First-principles data

crystal; system; functional; remark; result
a-InGaZnO4; reaction Ga-O + CH3OH → Ga-OCH3 + H-O of one molecule with one Ga-O bond, FS, typical 2.01 Å Ga–O bond with attacked Ga (5 O) and leaving O (2 Ga, 2 Zn, angles to the bond 89°, 106°, 126°); r2SCAN+rVV10; "a learned potential made the glass; other bonds change too; the molecule falls apart with no barrier"; "net atomic charge on the attacked Ga (Bader) 1.89 e; net Bader charge on the departing O -1.31 e; partial charge (Bader) on the molecule's O -1.23 e; atoms-in-molecules (AIM) net charge of the transferred hydrogen 0.66 e"
a-Ga2O3; reaction Ga-O + HBr → Ga-Br + H-O of one molecule with one Ga-O bond, at one 1.79 Å bond picked for a low transition state and for a low product, with the attacked Ga bonded to 4 O, and the leaving O to 2 Ga at an angle of 103° to the bond, in the product; r2SCAN+rVV10; "a learned potential made the glass; other bonds change too; the molecule falls apart with no barrier; the attacked bond doesn't fully break"; "net atomic charge on the attacked Ga (Bader) 1.92 e; net Bader charge on the departing O -1.28 e; partial charge (Bader) on the molecule's Br -0.61 e; atoms-in-molecules (AIM) net charge of the transferred hydrogen 0.63 e"